Computed values

With GGA-PBEsol, we obtain for a slab model of the (111) surface of Hf$_2$Co$_6$B (with a thickness of about 9 Å, orientation given in the ordered crystal's own axes) a WF of 4.92 eV.
Calculations on a slab model of the (10$\bar{1}$0) surface of Ti$_2$NiAl$_3$ (film thickness ~9 Å, plane indexed on the ordered lattice, Si replacing the outermost Al atoms) with WC yield a WF of 3.78 eV.
Calculations on a (10-10) film of Sc3Ru2NiSn3 (about 13 Å thick (on the ordered crystal's own axes), with Ti for the outermost Sc) with HISS+SOC yield a WF of 4.48 eV.
With HSE06, we obtain for the (11-20) surface of CaScCu2Ge2 (P-3m1) (4.2 Å film) a WF of 3.69 eV.
Calculations on Nb$_3$W$_2$Mo(110) (P4mm) (6.8 Å slab) with GGA-PBEsol yield a WF of 4.69 eV.
Calculations on Pd$_6$InBi$_2$(10$\bar{1}$0) (P$\bar{6}$2m) (6.5 Å slab) with HSE06 yield a WF of 4.31 eV.
Calculations on a (110) film of PdAu8 (about 12 Å thick ({100} on the underlying cubic axes)) with r²SCAN yield a WF of 5.15 eV.
Calculations on CoPd$_2$(001) (C2/m) (11.9 Å slab) with HSE06 yield a WF of 4.56 eV.
With HSE06, we obtain for the (001) surface of V11Mo (Immm) (6.3 Å film) a WF of 5.01 eV.
With r²SCAN, we obtain for the (010) surface of ScTa2Ru (Immm) (9.0 Å film) a WF of 4.43 eV.
Calculations on a slab model of the (11$\bar{2}$0) surface of BaAg$_2$Al (film thickness ~11 Å, plane indexed on the ordered lattice, Au replacing the outermost Ag atoms) with HSE06 yield a WF of 3.24 eV.
Calculations on HfTiTaPd(110) (P4mm) (9.1 Å slab) with HISS yield a WF of 4.13 eV.